Simulation summary

Task: estimate the TASK result for a C dangling bond (backed by three Si, a C adatom over a second-layer C) with added H near the interface of SiO2 on the polar faces of 4H-SiC (0.4 Å into the amorphous SiO2 from interface 1, the Si face, (0001), of 4H-SiC against SiO2) (remark: one site in one model; a metastable level in HSE06; a lower structure may be missing; the defect moves or rebonds away from this site; the same calculation in HSE06 missed its lab check).
Answer: +2/+1 CTL referenced to the 4H-SiC VBM 0.67 eV